{"compound": "underdense amorphous InGaZnO4 of density 4.75 g/cm³", "system": "O atom (neighbours Ga at 1.85 Å (which has 4 O), Zn at 2.00 Å (4 O), In at 2.11 Å (5 O)), defect-free, quenched sample 1, 1 eV broadening, energy scale calibrated to ZnO's measured peak", "method": "LAK with a full core hole on r2SCAN geometries", "remark": "not checked against measurements; a learned potential made the glass", "X-ray absorption cross-section σ at O K-edge peak 1 of 3 [Mb]": 1.08, "O K-edge XANES peak height (absolute cross section, 2nd of 3 peaks) [Mb]": 0.66, "peak absorption cross section σ_peak at the oxygen K edge (3rd peak out of 3) [Mb]": 0.61}